Calculated properties

ωB97M-V without VV10//ωB97X-D3(BJ) gives gaseous Sn(SiMe3)Cl3 (name: trichloro(trimethylsilyl)tin) (remark: not checked against measurements) an isotropic static electronic polarizability of 22.0 Å3.

ωB97M-V without VV10//ωB97X-D3(BJ) gives gaseous TaCl4(OtBu) (name: (tert-butoxo)tetrachlorotantalum) (remark: not checked against measurements) an isotropic static electronic polarizability of 23.1 Å3.

ωB97M-V without VV10//ωB97X-D3(BJ) predicts that gaseous GaMe2(O2CH) (name: (formato)dimethylgallium) (remark: not checked against measurements) has an isotropic static electronic polarizability of 10.4 Å3.

ωB97M-V without VV10//ωB97X-D3(BJ) predicts that gaseous BiPh (name: phenylbismuth) (remark: not checked against measurements) has an isotropic static electronic polarizability of 18.0 Å3.

ωB97M-V without VV10//ωB97X-D3(BJ) gives gaseous TiF (name: titanium monofluoride) (remark: not checked against measurements) an isotropic static electronic polarizability of 13.3 Å3.

ωB97M-V without VV10//ωB97X-D3(BJ) predicts that gaseous VCl3(OEt) (name: trichloro(ethoxo)vanadium) (remark: not checked against measurements) has an isotropic static electronic polarizability of 16.6 Å3.

ωB97M-V without VV10//ωB97X-D3(BJ) predicts that gaseous Nb(NtBu)Cl2 (name: (tert-butylimido)dichloroniobium) (remark: not checked against measurements) has an isotropic static electronic polarizability of 19.6 Å3.

ωB97M-V without VV10//ωB97X-D3(BJ) gives gaseous PFCl (name: chlorofluorophosphorus) (remark: not checked against measurements) an isotropic static electronic polarizability of 6.06 Å3.

ωB97M-V without VV10//ωB97X-D3(BJ) gives gaseous BMeF (name: fluoro(methyl)boron) (remark: not checked against measurements) an isotropic static electronic polarizability of 4.97 Å3.

ωB97M-V without VV10//ωB97X-D3(BJ) gives gaseous GaBr3(NHMe2) (name: tribromo(dimethylamine)gallium) (remark: not checked against measurements) an isotropic static electronic polarizability of 18.9 Å3.

ωB97M-V without VV10//ωB97X-D3(BJ) gives gaseous GaH2(NHtBu) (name: (tert-butylamido)dihydridogallium) (remark: not checked against measurements) an isotropic static electronic polarizability of 13.5 Å3.

ωB97M-V without VV10//ωB97X-D3(BJ) gives gaseous Ir(CO)(PF3) (name: carbonyl(trifluorophosphine)iridium) (remark: not checked against measurements) an isotropic static electronic polarizability of 12.6 Å3.

ωB97M-V without VV10//ωB97X-D3(BJ) predicts that gaseous GeF2Br (name: bromodifluorogermyl radical) (remark: not checked against measurements) has an isotropic static electronic polarizability of 7.86 Å3.

ωB97M-V without VV10//ωB97X-D3(BJ) predicts that gaseous TiCl4(CO) (name: carbonyltetrachlorotitanium) (remark: not checked against measurements) has an isotropic static electronic polarizability of 16.1 Å3.

ωB97M-V without VV10//ωB97X-D3(BJ) predicts that gaseous AsH2(tBu) (name: (tert-butyl)arsine) (remark: not checked against measurements) has an isotropic static electronic polarizability of 12.7 Å3.

ωB97M-V without VV10//ωB97X-D3(BJ) predicts that gaseous SnO (name: tin monoxide) (remark: not checked against measurements) has an isotropic static electronic polarizability of 6.18 Å3.

ωB97M-V without VV10//ωB97X-D3(BJ) gives gaseous MoCl(NH2) (name: amidochloromolybdenum) (remark: not checked against measurements) an isotropic static electronic polarizability of 10.7 Å3.

ωB97M-V without VV10//ωB97X-D3(BJ) predicts that gaseous MgHCl (name: chlorohydridomagnesium) (remark: not checked against measurements) has an isotropic static electronic polarizability of 6.26 Å3.

ωB97M-V without VV10//ωB97X-D3(BJ) predicts that gaseous GeCl3(OiPr) (name: trichloro(isopropoxy)germane) (remark: not checked against measurements) has an isotropic static electronic polarizability of 16.6 Å3.

ωB97M-V without VV10//ωB97X-D3(BJ) gives gaseous LaH(NHMe)2 (name: hydridobis(methylamido)lanthanum) (remark: not checked against measurements) an isotropic static electronic polarizability of 14.8 Å3.

ωB97M-V without VV10//ωB97X-D3(BJ) gives gaseous HfOI (name: iodooxohafnium) (remark: not checked against measurements) an isotropic static electronic polarizability of 15.6 Å3.

ωB97M-V without VV10//ωB97X-D3(BJ) gives gaseous TaFCl4 (name: tetrachlorofluorotantalum) (remark: not checked against measurements) an isotropic static electronic polarizability of 14.8 Å3.

ωB97M-V without VV10//ωB97X-D3(BJ) predicts that gaseous GaH(OH) (name: hydrido(hydroxo)gallium) (remark: not checked against measurements) has an isotropic static electronic polarizability of 6.07 Å3.

ωB97M-V without VV10//ωB97X-D3(BJ) gives gaseous Mn(EtCp) (name: (ethylcyclopentadienyl)manganese) (remark: not checked against measurements) an isotropic static electronic polarizability of 18.3 Å3.

ωB97M-V without VV10//ωB97X-D3(BJ) predicts that gaseous ZnMe(vinyl) (name: methyl(vinyl)zinc) (remark: not checked against measurements) has an isotropic static electronic polarizability of 9.54 Å3.

ωB97M-V without VV10//ωB97X-D3(BJ) predicts that gaseous ScH(vinyl)2 (name: hydridodivinylscandium) (remark: not checked against measurements) has an isotropic static electronic polarizability of 12.8 Å3.

ωB97M-V without VV10//ωB97X-D3(BJ) predicts that gaseous HfS2 (name: hafnium disulfide) (remark: not checked against measurements) has an isotropic static electronic polarizability of 13.7 Å3.

ωB97M-V without VV10//ωB97X-D3(BJ) predicts that gaseous RhMe (name: methylrhodium) (remark: not checked against measurements; a ground state's spin is unsure) has an isotropic static electronic polarizability of 8.30 Å3.

ωB97M-V without VV10//ωB97X-D3(BJ) predicts that gaseous Hf(SiMe3)Cl3 (name: trichloro(trimethylsilyl)hafnium) (remark: not checked against measurements) has an isotropic static electronic polarizability of 22.4 Å3.

ωB97M-V without VV10//ωB97X-D3(BJ) gives gaseous TiH3Cl (name: chlorotrihydridotitanium) (remark: not checked against measurements) an isotropic static electronic polarizability of 8.55 Å3.

ωB97M-V without VV10//ωB97X-D3(BJ) predicts that gaseous Al(OiPr)3 (name: triisopropoxoaluminium) (remark: not checked against measurements) has an isotropic static electronic polarizability of 21.6 Å3.

ωB97M-V without VV10//ωB97X-D3(BJ) gives gaseous Zn(OH)(acac) (name: (acetylacetonato)(hydroxo)zinc) (remark: not checked against measurements) an isotropic static electronic polarizability of 14.5 Å3.